DFT results

vacancy-ordered double perovskite cesium hexachlorostannate (111) surface, CsCl3 termination above Sn, from the bulk band edges by r2SCAN+rVV10 -> electron affinity 4.0 eV